Computed values

Crystal, System, Method, Remark, C_Q(¹¹⁵In) [MHz]
amorphous InGaZnO4 (cooled at 3 K/ps), "In atom (bonded to 5 O; to 6 O without the defect; 3.67 Å from the defect) at an O vacancy holding one H (charge -1; as H on metal; the missing O was bonded to 1 Ga and 2 Zn; nearest metals Ga at 1.8 Å, Zn at 2.0 Å, Zn at 2.7 Å, Ga at 3.0 Å and Ga at 3.3 Å)", HSE06 on r²SCAN geometries, "such values missed their lab check, which had only other elements; a learned potential made the glass; metals trap two of the electrons, and in HSE06 such forms are almost never as stable as charge +1; includes a lasting rearrangement of the glass", -252